First-principles data

an added Ir atom in a-Ta$_{2}$O$_{5}$ (defect charge +3, energetically preferred site of each cell, arithmetic mean over cells) was studied in r²SCAN (remark: this method missed its lab check; a learned potential made the glass), where its distance from Ir to its nearest neighbor equals 2.00 Å.